Formula & Symmetry & Case & Method & Remark & Result & observed \\
\hline
tetragonal GaRu2Hf & P4/mmm & - & LDA & - & volume per atom 15 Å^3/atom & - \\
Mn2FeCoNi8 & Fmmm & - & r²SCAN+rVV10 & not the ground state; doubtful: it includes the strain energy of another functional's geometry & E_f -0.1 eV atom⁻¹ & - \\
monoclinic Pt2PdZrSc2 & C2/c & under biaxial strain of +2% in the (001) plane, other dimensions fixed & SevenNet-0 (machine-learned potential) & - & lowest optical-branch frequency at the BZ center (negative for an imaginary mode) -40.32 cm^-1 & - \\
tetragonal cadmium diarsenide & I4_122 & -3% equibiaxial strain in (110) & HSE06 & - & theoretical band-gap energy 1.0 eV & unstrained CdAs2 (I4122): band gap = 1.0 eV (298 K) \\